Simulation summary

| formula | case | theory | remark | initial-state contribution to the O 1s binding energy shift from the average over O atoms in the defect-free film [eV] | change in the atom's initial-state O 1s binding energy on introducing the defect [eV] |
|---|---|---|---|---|---|
| a-InGaZnO₄ (cooling rate 270 K/ps) | O atom (bonded to 2 In and 1 Ga; 1.76 Å from the defect) at interstitial H (charge +1; as a hydroxyl; nearest metals Zn at 2.3 Å, Zn at 2.5 Å, Ga at 2.7 Å, Ga at 3.0 Å and In at 3.0 Å) | r2SCAN | not checked against measurements; a learned potential made the glass; without the cell's charged background, about 0.2 eV higher per unit of positive charge; with the core hole its sign may differ | 0.18 | 0.38 |